DD-PBE0 on HSE06 geometries run on monoclinic HfO₂ (space group P2₁/c, #14), Tc replacing Hf, charge +2, spin 1/2, about C1 symmetry, nucleus: O with 1 Tc at 1.99 Å and 3 Hf at 2.21 to 2.33 Å, 1.99 Å from the atom with the most spin finished: isotropic ¹⁷O hyperfine constant A_iso = -0.94 MHz, ¹⁷O dipolar hyperfine coupling T (A∥ = a_iso + 2T) = -6.30 MHz, ¹⁷O quadrupolar coupling constant C_Q = -5.03 MHz, site spin magnetisation (Voronoi-cell integration) = 0.022 electrons
r2SCAN on HSE06 geometries run on MgO, complex of a missing O atom and substitutional Na on the Mg site (v_{O}–Na_{Mg}), charge 0, spin 1/2, about C4v symmetry, nucleus: O with 5 Mg at 2.02 to 2.11 Å and 1 Na at 2.21 Å, 4.8 Å from the atom with the most spin, mean of 4 alike (remark: in a test radical the isotropic part was over 25% off the all-electron value) finished: isotropic ¹⁷O hyperfine constant A_iso = -8.91 MHz, ¹⁷O dipolar hyperfine coupling T (A∥ = a_iso + 2T) = -2.16 MHz
r2SCAN on HSE06 geometries run on monoclinic ZrO2 (space group P2_1/c, No. 14), substitutional Rh on the Zr site (Rh_{Zr}), charge 0, spin 1/2, about C1 symmetry, nucleus: O with 1 Rh at 2.08 Å and 3 Zr at 2.18 to 2.30 Å, 2.08 Å from the atom with the most spin (remark: in a test radical the isotropic part was over 25% off the all-electron value) finished: isotropic ¹⁷O hyperfine constant A_iso = -8.44 MHz, ¹⁷O dipolar hyperfine coupling T (A∥ = a_iso + 2T) = -7.04 MHz
DFT-HSE06 run on cubic diamond (C), complex of a substitutional O atom and a substitutional Ge atom (O_{C}–Ge_{C}), charge +1, spin 1/2, about Cs symmetry, nucleus: O with 2 C at 1.47 Å and 1 Ge at 1.77 Å, part of the defect, 2.09 Å from the atom with the most spin finished: isotropic ¹⁷O hyperfine constant A_iso = -203 MHz, ¹⁷O dipolar hyperfine coupling T (A∥ = a_iso + 2T) = -11.7 MHz, ¹⁷O quadrupolar coupling constant C_Q = 10.2 MHz, EFG asymmetry parameter η = 0.85, site spin magnetisation (Voronoi-cell integration) = 0.087 electrons, net s-electron spin within the atom's projector augmented-wave sphere = 0.020 electrons
PBEsol on HSE06 geometries run on alpha-quartz SiO2 (space group P3221), Te on O's site, charge +1, spin 1/2, about C1 symmetry, nucleus: O with 2 Si at 1.60 to 1.62 Å, 3.07 Å from the atom with the most spin finished: isotropic ¹⁷O hyperfine constant A_iso = -5.07 MHz, ¹⁷O dipolar hyperfine coupling T (A∥ = a_iso + 2T) = -4.15 MHz, ¹⁷O quadrupolar coupling constant C_Q = -4.64 MHz, site spin magnetisation (Voronoi-cell integration) = 0.029 electrons
PBEsol on HSE06 geometries run on beta-Ga2O3 (space group C2/m, No. 12), complex of a missing Ga atom and substitutional Ti on the Ga site (v_{Ga}–Ti_{Ga}), charge +1, spin 1/2, on the Ga site with 4 O at a mean 1.84 Å and the Ga site with 4 O at a mean 1.84 Å, about C2 symmetry, nucleus: O with 2 Ga at 1.98 to 1.99 Å, with the most spin, mean of 2 alike (remark: the ground state is unsure; may be spin-contaminated) finished: isotropic ¹⁷O hyperfine constant A_iso = -24.7 MHz, ¹⁷O dipolar hyperfine coupling T (A∥ = a_iso + 2T) = -116 MHz, ¹⁷O quadrupolar coupling constant C_Q = -11.9 MHz, site spin magnetisation (Voronoi-cell integration) = 0.805 electrons
r2SCAN on HSE06 geometries run on rutile TiO2 (space group P4_2/mnm, No. 136), substitutional Ag on the Ti site (Ag_{Ti}), charge -2, spin 1/2, about C2h symmetry, nucleus: O with 2 Ti at 1.87 to 1.92 Å and 1 Ag at 2.10 Å, 2.1 Å from the atom with the most spin, mean of 2 alike (remark: in a test radical the isotropic part was over 25% off the all-electron value) finished: isotropic ¹⁷O hyperfine constant A_iso = -56.7 MHz, ¹⁷O dipolar hyperfine coupling T (A∥ = a_iso + 2T) = -22.8 MHz
r2SCAN on HSE06 geometries run on corundum (Al2O3), complex of substitutional La on the Al site and substitutional Ga on the Al site (La_{Al}–Ga_{Al}), charge -1, spin 1/2, about C1 symmetry, nucleus: O with 2 Al at 1.79 to 1.90 Å, 1 Ga at 2.12 Å and 1 La at 2.13 Å, 2.12 Å from the atom with the most spin (remark: this charge is never the stable one; in a test radical the isotropic part was over 25% off the all-electron value) finished: isotropic ¹⁷O hyperfine constant A_iso = -40.5 MHz, ¹⁷O dipolar hyperfine coupling T (A∥ = a_iso + 2T) = -6.47 MHz
PBEsol on HSE06 geometries run on ordered Hf0.5Zr0.5O2 (space group Pc, No. 7), complex of substitutional Ta on the Hf site and substitutional Sc on the Hf site (Ta_{Hf}–Sc_{Hf}), polar orthorhombic phase, Hf and Zr in alternate (001) planes, charge +1, spin 1/2, about C1 symmetry, nucleus: O with 2 Hf at 2.04 to 2.22 Å and 1 Zr at 2.15 Å, 2.56 Å from the atom with the most spin finished: isotropic ¹⁷O hyperfine constant A_iso = -10.8 MHz, ¹⁷O dipolar hyperfine coupling T (A∥ = a_iso + 2T) = -22.4 MHz, ¹⁷O quadrupolar coupling constant C_Q = 1.88 MHz, site spin magnetisation (Voronoi-cell integration) = 0.143 electrons
r2SCAN on HSE06 geometries run on hexagonal La2O3 (space group P-3m1, No. 164), complex of a missing O atom and substitutional Si on the La site (v_{O}–Si_{La}), charge +2, spin 1/2, on the O site with 6 La at a mean 2.73 Å, about Cs symmetry, nucleus: O with 4 La at 2.35 to 2.45 Å, 2.35 Å from the atom with the most spin (remark: in a test radical the isotropic part was over 25% off the all-electron value) finished: isotropic ¹⁷O hyperfine constant A_iso = -7.05 MHz, ¹⁷O dipolar hyperfine coupling T (A∥ = a_iso + 2T) = -0.94 MHz
DD-PBE0 on HSE06 geometries run on bixbyite In2O3 (space group Ia-3), Ag on In's site, charge -1, spin 1/2, on the In site with 6 O at a mean 2.19 Å, about C2 symmetry, nucleus: O with 3 In at 2.13 to 2.18 Å and 1 Ag at 2.29 Å, 2.29 Å from the atom with the most spin, mean of 2 alike finished: isotropic ¹⁷O hyperfine constant A_iso = -34.9 MHz, ¹⁷O dipolar hyperfine coupling T (A∥ = a_iso + 2T) = -16.9 MHz, ¹⁷O quadrupolar coupling constant C_Q = 1.06 MHz, site spin magnetisation (Voronoi-cell integration) = 0.100 electrons
DD-PBE0 on HSE06 geometries run on HfSiO4 (space group I4_1/amd, No. 141), complex of a missing O atom and substitutional F on the O site (v_{O}–F_{O}), charge -2, spin 1/2, about Cs symmetry, nucleus: O with 1 Si at 1.62 Å and 2 Hf at 2.11 to 2.25 Å, 3.91 Å from the atom with the most spin, mean of 2 alike finished: isotropic ¹⁷O hyperfine constant A_iso = -10.4 MHz, ¹⁷O dipolar hyperfine coupling T (A∥ = a_iso + 2T) = -1.45 MHz, site spin magnetisation (Voronoi-cell integration) = 0.022 electrons
DFT-HSE06 run on antiferrodistortive TiSrO3, substitutional Cr on the Ti site (Cr_{Ti}), charge 0, spin 1, about C1 symmetry, nucleus: O with 1 Ti at 1.90 Å, 1 Cr at 1.99 Å and 3 Sr at 2.68 to 2.77 Å, 1.99 Å from the atom with the most spin (remark: some of the distortion may be the host's own) finished: isotropic ¹⁷O hyperfine constant A_iso = 1.93 MHz, ¹⁷O dipolar hyperfine coupling T (A∥ = a_iso + 2T) = -1.78 MHz, ¹⁷O quadrupolar coupling constant C_Q = -2.46 MHz, EFG asymmetry parameter η = 0.21, site spin magnetisation (Voronoi-cell integration) = 0.001 electrons, net s-electron spin within the atom's projector augmented-wave sphere = -0.001 electrons
r2SCAN on HSE06 geometries run on wurtzite ZnO (space group P63mc), Cu on Zn's site next to a vacancy of O, charge 0, spin 1/2, about Cs symmetry, nucleus: O with 1 Cu at 1.95 Å and 3 Zn at 1.97 to 2.00 Å, 1.95 Å from the atom with the most spin, mean of 2 alike (remark: this charge is never the stable one; in a test radical the isotropic part was over 25% off the all-electron value) finished: isotropic ¹⁷O hyperfine constant A_iso = -11.7 MHz, ¹⁷O dipolar hyperfine coupling T (A∥ = a_iso + 2T) = -9.32 MHz
r2SCAN on HSE06 geometries run on cubic Y2O3 (space group Ia-3, No. 206), substitutional Cu on the Y site (Cu_{Y}), charge +1, spin 1/2, on the Y site with 6 O at a mean 2.28 Å, about C1 symmetry, nucleus: O with 4 Y at 2.28 to 2.37 Å, 2.7 Å from the atom with the most spin (remark: in a test radical the isotropic part was over 25% off the all-electron value) finished: isotropic ¹⁷O hyperfine constant A_iso = -28.3 MHz, ¹⁷O dipolar hyperfine coupling T (A∥ = a_iso + 2T) = -23.8 MHz
r2SCAN on HSE06 geometries run on zircon-type ZrSiO4, missing Zr atom (v_{Zr}), charge -1, spin 1/2, about C1 symmetry, nucleus: O with 1 Si at 1.70 Å and 1 Zr at 2.38 Å, with the most spin (remark: this charge is never the stable one; the state is in doubt; in a test radical the isotropic part was over 25% off the all-electron value) finished: isotropic ¹⁷O hyperfine constant A_iso = -87.9 MHz, ¹⁷O dipolar hyperfine coupling T (A∥ = a_iso + 2T) = -120 MHz